{"compound": "individual Cu adatom on top of the second pseudomorphic Cu layer on Pt(111)", "method": "GGA-PBEsol", "remark": "not checked against measurements; it's partly embedded in the top layer; the added element's arrangement is assumed", "activation barrier for atomic exchange between the adatom and the surface layer [eV]": 0.114}
{"compound": "a single Ru adatom on one layer of pseudomorphic Ru on Ta(110)", "method": "GGA-PBEsol", "remark": "not checked against measurements; the adatom is partly embedded, or the surface buckles under it; the clean slab's structure differs between functionals; the added element's arrangement is assumed", "activation barrier for atomic exchange between the adatom and the surface layer [eV]": 0.486}